aqueous cleavage of the Si-N bond of Si(OH)3-NH2 (a cluster model of silicon nitride) by water (helped by NH4⁺), extra explicit waters: 3, etchant: 1 M, mechanism: associative by LC-ωPBE-D3(BJ)/SMD//B3LYP-D4 (remark: this method missed its lab check; ωB97M-V's Si-N barriers are far below those from measured etch rates) => free energy of activation ΔG$_{act}$ (25 °C, max. rise from reactants or any prior minimum) 35.4 kJ mol⁻¹, log10 of the Eyring rate constant per bond (s⁻¹) at 25 °C and 1 M etchant 6.6
aqueous cleavage of the Si-O bond of Si(OH)3-OAs(OH)2 (a cluster model of arsenic-doped oxide) by water, associative reaction in pure water with 3 more waters included explicitly by ωB97M-V/SMD//B3LYP-D4 (remark: this method missed its lab check) => free energy of activation ΔG$_{act}$ (25 °C, max. rise from reactants or any prior minimum) 80.5 kJ mol⁻¹, log10 of the pseudo-first-order Eyring rate constant per bond in s⁻¹ at 25 °C in pure water -1.3
aqueous cleavage of the Zn-O bond of Zn(OH)(H2O)2-OIn(OH)2(H2O) (a cluster model of an oxide of In, Ga, Zn or Sn, such as IGZO or ITO) by water, neat H₂O, hydrolytic route, 3 added explicit H₂O by r2SCAN-D4/SMD//B3LYP-D4 (remark: this method missed its lab check; the metal has fewer neighbors than in many solids, so may react far more easily than its film; the metal may hold too few waters; ωB97M-V's barriers on metals are below measured ones; forms with a further bridge, which can be much lower, were left out) => free energy of activation ΔG$_{act}$ (25 °C, max. rise from reactants or any prior minimum) 36.5 kJ mol⁻¹, log10 of the pseudo-first-order Eyring rate constant per bond in s⁻¹ at 25 °C in pure water 6.4
Si–O hydrolysis assisted by H$_{3}$PO$_{4}$(aq) in borosilicate glass modeled as the SiF$_{3}$–OB(OH)$_{2}$ cluster, extra explicit waters: 3, etchant: 1 M, mechanism: associative by r2SCAN-D4/SMD//B3LYP-D4 (remark: this method missed its lab check) => free energy of activation ΔG$_{act}$ (25 °C, max. rise from reactants or any prior minimum) 38.9 kJ mol⁻¹, log10 of the Eyring rate constant per bond (s⁻¹) at 25 °C and 1 M etchant 6.0
the aqueous cleavage of the Sn-O bond of Sn(OH)3-OGa(OH)2(H2O) (a cluster model of an oxide of In, Ga, Zn or Sn, such as IGZO or ITO) by H2O2 (keeping its O-O bond), 3 further explicit waters, etchant at 1 mol/L, a path on which the metal first binds the new group by LC-ωPBE-D3(BJ)/SMD//B3LYP-D4 (remark: this method missed its lab check; the metal has fewer neighbors than in many solids, so may react far more easily than its film; the metal may hold too few waters; ωB97M-V's barriers on metals are below measured ones; forms with a further bridge, which can be much lower, were left out) => free energy of activation ΔG$_{act}$ (25 °C, max. rise from reactants or any prior minimum) 50.9 kJ mol⁻¹, log10 of the Eyring rate constant per bond (s⁻¹) at 25 °C and 1 M etchant 3.9
Ge–Si bond-breaking step in the wet etching of SiGe (modeled by the Ge(SiH$_{3}$)(OH)$_{2}$-SiH$_{3}$ cluster) by aqueous HF with HCl, microsolvated by 3 additional H2O, c(preassociated etchant) = 1 mol/L, associative path by ωB97M-V/SMD//B3LYP-D4 (remark: this method missed its lab check; ωB97M-V's barriers for Ge and SiGe are far above those from measured etch rates) => free energy of activation ΔG$_{act}$ (25 °C, max. rise from reactants or any prior minimum) 155.4 kJ mol⁻¹, log10 of the per-bond transition state theory rate in s⁻¹ at 25 °C with 1 M preformed etchant complex -14.4
HF-mediated Si–O bond scission in the SiO$_{2}$ model cluster Si(OSiH$_{3}$)F$_{2}$-OSiH$_{3}$ in water, extra explicit waters: 4, etchant: 1 M, mechanism: associative by ωB97M-V/SMD//B3LYP-D4 (remark: this method missed its lab check) => free energy of activation ΔG$_{act}$ (25 °C, max. rise from reactants or any prior minimum) 42.3 kJ mol⁻¹, log10 of the Eyring rate constant per bond (s⁻¹) at 25 °C and 1 M etchant 5.4, log10 of the bimolecular Eyring rate constant per bond (L mol⁻¹ s⁻¹, 25 °C, dilute limit) 5.4
aqueous reaction Si(OH)$_{3}$-NHSiH$_{3}$ + HF + CH3COOH (Si–N cleavage, silicon nitride cluster model), microsolvated by 3 additional H2O, c(preassociated etchant) = 1 mol/L, associative path by ωB97M-V/C-PCM//B3LYP-D4 (remark: this method missed its lab check; ωB97M-V's Si-N barriers are far below those from measured etch rates) => free energy of activation ΔG$_{act}$ (25 °C, max. rise from reactants or any prior minimum) 37.7 kJ mol⁻¹, log10 of the per-bond transition state theory rate in s⁻¹ at 25 °C with 1 M preformed etchant complex 6.2
aqueous cleavage of the Si-O bond of SiF-O at a corner of the cage Si4O6, whose other corners bear H (a cluster model of SiO2) by acid hydrolysis with H3O⁺, 3 additional explicit water molecules, 1 M etchant, associative mechanism, second alternative to the lowest pathway found by ωB97M-V/C-PCM//B3LYP-D4 (remark: this method missed its lab check; probably too high, as the hydronium must stay beside the bond) => free energy of activation ΔG$_{act}$ (25 °C, max. rise from reactants or any prior minimum) 87.2 kJ mol⁻¹
the aqueous oxidation of the Si-Si bond of SiH2(OH)-SiH3 (a cluster model of silicon) by H2O2, 3 further explicit waters, etchant at 1 mol/L, multistep oxidation by LC-ωPBE-D3(BJ)/SMD//B3LYP-D4 (remark: this method missed its lab check) => free energy of activation ΔG$_{act}$ (25 °C, max. rise from reactants or any prior minimum) 109.3 kJ mol⁻¹, log10 of the Eyring rate constant per bond (s⁻¹) at 25 °C and 1 M etchant -6.4
breaking of the silicon-silicon bond in Si(SiH$_{3}$)$_{2}$F-SiH$_{3}$ (a molecular model of silicon) by the HF$_{2}$⁻ ion in water, microsolvated by 3 extra waters, 1 mol/L etchant, associative route, not the most favorable path found by PBE0-D3(BJ)/SMD//B3LYP-D4 (remark: this method missed its lab check; rough, as a constrained structure stands in for a saddle) => free energy of activation ΔG$_{act}$ (25 °C, max. rise from reactants or any prior minimum) 89.4 kJ mol⁻¹
the aqueous cleavage of the Si-N bond of Si(NH2)2-NH in the ring Si(NH2)2NH(SiH2NH) (a cluster model of silicon nitride) by HF, 3 further explicit waters, etchant at 1 mol/L, associative path by r2SCAN-D4/SMD//B3LYP-D4 (remark: this method missed its lab check; probably overstates the barrier, as another protonated group would leave first; ωB97M-V's Si-N barriers are far below those from measured etch rates) => free energy of activation ΔG$_{act}$ (25 °C, max. rise from reactants or any prior minimum) 11.5 kJ mol⁻¹, log10 of the Eyring rate constant per bond (s⁻¹) at 25 °C and 1 M etchant 10.8